* rubidium vanadium telluride Rb2VTe3 [P-1, #2]: r2SCAN+rVV10 ΔHf -0.9 eV atom⁻¹
* CsAlPo2 [C2/c]: HSE06 calculated Eg 2.3 eV
* NiCuIn4 intermetallic [I4/mcm, #140]: r2SCAN reflection dip wavelength λ_dip 520 nm, dip reflectance 62 %
* Ba4Zn intermetallic [Pm-3m, #221]: r2SCAN EFG tensor eigenvalue Vzz for Zn 0.00 ×10²¹ V/m²
* RbPdHBr6 [P-1]: r2SCAN+rVV10 shifted to the HSE06 gap long-wavelength refractive index 2.64, electronic contribution to the dielectric constant 6.98, 589 nm refractive index 3.25, birefringence Δn at long wavelengths 0.625, birefringence Δn at 589 nm 1.304, direct absorption onset at α = 1 μm⁻¹ 1.49 eV
* lithium calcium indium oxide LiCa2InO4 [P2/m, #10]: r2SCAN average volume of lithium atoms by Bader partitioning 3.4 Å^3, average volume of calcium atoms by Bader partitioning 11.1 Å^3, average volume of indium atoms by Bader partitioning 12.2 Å^3, average volume of oxygen atoms by Bader partitioning 15.1 Å^3
* barium cerium silver chloride BaCeAg2Cl8 [P-1, #2]: r2SCAN+rVV10 shifted to the HSE06 gap calculated absorption onset energy minus bandgap 0.13 eV, direct absorption onset at α = 10 μm⁻¹ 1.54 eV, direct absorption coefficient at 589 nm 13 per μm, ideal solar cell efficiency η (thickness L = 0.5 μm, direct absorption) 29.5 %
* La3ZnGa intermetallic [Cmcm, #63]: r2SCAN absolute value of eQV_zz/h at the gallium nucleus 2.52 MHz, highest pure quadrupole resonance frequency of gallium 1.27 MHz
* scandium nickel boride ScNiB2 [Pnma, #62]: r2SCAN ε1 at 633 nm -7.9, ε″(633 nm) 19
* V6CrCo intermetallic [Pm-3, #200]: r2SCAN bulk modulus K 196 GPa
* lithium gold fluoride LiAuF2 [R-3m, #166]: r2SCAN shifted to the HSE06 gap + spin-orbit coupling index of refraction at 589 nm for light polarized perpendicular to the c-axis 2.82, c-axis refractive index at 589 nm 1.95
* ordered Hf3In0.25Al0.75 [P4/mmm, #123]: r2SCAN imaginary part of the interband dielectric function at 0.5 eV 60, imaginary part of the interband dielectric function at 0.75 eV 56, imaginary part of the interband dielectric function at 1 eV 53, imaginary part of the interband dielectric function at 1.25 eV 44, imaginary part of the interband dielectric function at 1.5 eV 31, imaginary part of the interband dielectric function at 2 eV 30
* Ba6SbP3 [P21/m]: r2SCAN + spin-orbit coupling Eg (r2SCAN+SOC) 0.79 eV
* cesium lead bromide CsPbBr3 [P4/mbm, #127]: r2SCAN shifted to the HSE06 gap + spin-orbit coupling index of refraction at 589 nm for light polarized perpendicular to the c-axis 2.33, c-axis refractive index at 589 nm 2.48
* MnFe3 intermetallic [Fm-3m, #225]: r2SCAN mean Bader effective charge QB of Mn 0.28 e, mean Bader effective charge QB of Fe -0.09 e
* Ba3Mg2 intermetallic [P-3m1, #164]: r2SCAN Ba 5p orbital occupancy per atom 6.0, normalized first moment of the occupied Ba 5p projected density of states about EF -14.59 eV